DFT results

| Formula | System | Theory | Remark | Minimum Hf–O bond length [Å] | Longest Hf-O bond distance [Å] | Closest Hf–O contact distance to the surface [Å] | Longest Hf–O bond length to the surface [Å] | Height above the topmost non-hydrogen atom of the adsorbate-free surface [Å] |
|---|---|---|---|---|---|---|---|---|
| hydroxylated m-HfO2(-111) with terminal and bridging OH coverages of 2.3 and 2.3 nm⁻² | Hf atom (in C8H18HfO2; bonded to 2 O, and to 3 O of the surface) of the adsorbed product of the step O-H* + O-Hf(OtBu)3* → (O)2Hf(OtBu)2* + tBuOH (earlier: Hf(OtBu)4 binds at O-H and loses OtBu as tBuOH), coverage 0.76 per nm² | r2SCAN+rVV10 | the product may have lower forms | 1.92 | 2.12 | 1.92 | 2.28 | 0.4 |